Calculated properties

| Compound | Space group | Method | Density [g/cm³] | Decomposition energy (negative if stable) [meV per atom] | Cohesive energy [eV per atom] | Total DOS at the Fermi energy [per eV per atom] |
|---|---|---|---|---|---|---|
| ZnSr4Si3 | Pmm2, No. 25 | DFT (r2SCAN) | 3.60 | 51 | 3.29 | 0.34 |